Computed values

| formula | case | method | remark | result |
|---|---|---|---|---|
| RuAl(110) with 4.0 F per nm² on the terrace | etch step *RuF3 + *F → RuF4(g) (the Ru is an adatom, and takes F from the terrace), cell area 1.00 nm² | r2SCAN+rVV10 | not checked against measurements; r2SCAN+rVV10's magnetism here may be an artefact | reaction energy (to the adsorbed products, before desorption) 1.04 eV |
| dissociation step *CH₃OH → *CH₃ + *OH on Br/Mo(321) with 6.3 Br atoms per nm² already on the surface | A = 1.11 nm² | optB88-vdW//rev-vdW-DF2 | not checked against measurements | reaction energy (each species adsorbed separately) -1.40 eV |
| clean SnO₂(110) surface of rutile | reaction Hf(NMe2)4 → Hf(NMe2)3* + NMe2* (dissociative adsorption), surface supercell of 1.29 nm² | rev-vdW-DF2//r2SCAN+rVV10 | not checked against measurements; other bonds change too; sensitive to the slab's thickness | reaction energy (from the separated reactants to the product) -5.35 eV |
| the reaction CH2CH(CH2)NC(CH3)NC(CH2)CH2* → CH3CNCH(CH2)CH2* + CH2C(CH2)N* on Al-terminated NiAl(100) | - | optB88-vdW//rev-vdW-DF2 | not checked against measurements | reaction energy (each species adsorbed separately) -0.88 eV |
| adsorbed CH₃CCH → adsorbed CH₃CC + adsorbed H on θ-CuAl₂(101) with Al/Cu termination | - | rev-vdW-DF2 | not checked against measurements | reaction energy (each species adsorbed separately) 0.72 eV |
| the reaction CH3N(CH3)CHCH2* → N(CH3)2* + CH2CH* on Ni/Si-terminated NiSi(010) (axes b < a < c) | - | rev-vdW-DF2 | not checked against measurements | reaction energy (each species adsorbed separately) -0.35 eV |
| splitting of surface-bound SiH₂Cl₂ into adsorbed SiHCl₂ and one hydrogen adatom on the silicon-terminated (111) face of NiSi₂ precovered with 15.6 nickel atoms per square nanometer | A = 1.15 nm² | RPBE//rev-vdW-DF2 | not checked against measurements; an adsorbed state may be short-lived; it may split as it lands | reaction energy (each species adsorbed separately) 0.19 eV |
| reaction CoH(PF₃)₄* + H* → Co(PF₃)₄* + H₂* on the Co/Si-terminated CoSi₂(110) surface | - | r2SCAN+rVV10//rev-vdW-DF2 | this method puts whole depositions too far uphill | reaction energy (each species adsorbed separately) 0.55 eV |
| Si(100)-2×1 saturated with coadsorbed OH and H (one pair per dimer, all OH on one side of the row) | reaction O-H* + O-AlMe(OiPr)* → (O)2Al(OiPr)* + CH4 (later ligand exchange; following O-H* + AlMe2(OiPr) → O-AlMe(OiPr)* + CH4; the grafted Al is bonded to one O and one OH of the surface), simulation cell of area 1.18 nm² | RPBE//r2SCAN+rVV10 | not checked against measurements | reaction energy (to the separated products) -0.86 eV; reaction energy (to the adsorbed products, before desorption) -0.75 eV; desorption energy of the gaseous product -0.12 eV |
| reaction SiCl* → Cl* + Si* on Ni-terminated δ-Ni2Si(100) (axes b < a < c) precovered with 15.3 Si per nm² | A = 1.05 nm² | rev-vdW-DF2 | not checked against measurements; the surface itself rearranges | reaction energy (each species adsorbed separately) -0.03 eV |
| splitting of CH₂* into CH* and H* on Si-terminated RhSi(011) in the MnP structure type, indexed with b < a < c, precovered by 12.6 Si per square nanometre | A = 1.58 nm² | rev-vdW-DF2 | not checked against measurements; the search may have missed a lower arrangement of the layer | reaction energy (each species adsorbed separately) -0.41 eV |
| decomposition of MoO(OH)Cl₂* into MoO₂Cl₂* and H* over the Mo/Si-terminated (110) facet of MoSi₂ in its tetragonal phase | - | optB88-vdW//rev-vdW-DF2 | this method puts whole depositions too far uphill | reaction energy (each species adsorbed separately) -0.11 eV |